First-principles data

| crystal | space group | theory | remark | formation enthalpy [eV per atom] |
|---|---|---|---|---|
| Np2Rh2Sn | P4/mbm | rVV10 | - | -0.52 |
| Co3RuNi4Si4 | Cc | SevenNet-l3i5 (machine-learned potential) | doubtful: it relaxed to a cell whose proportions differ from the given one's by over 8% | -0.51 |
| CuAgGa2S3Te | Cm | MS2 | doubtful: it includes the strain energy of another functional's geometry | -0.40 |
| LuAlTa2N4O2 | Fmm2 | hybrid DFT (HSE06) | doubtful: it includes the strain energy of another functional's geometry | -1.51 |
| MgIn2GeN4 | I-42m | r²SCAN+D3(BJ) | doubtful: it includes the strain energy of another functional's geometry | -0.42 |
| TaNb2CrN4 | R3m | PET-OMat-S (machine-learned potential) | - | -0.83 |
| In2NSb | P3m1 | DFT (r2SCAN) | - | 0.11 |
| Re2MoSe4Te2 | P3m1 | DFT (r2SCAN) | doubtful: it includes the strain energy of another functional's geometry | -0.18 |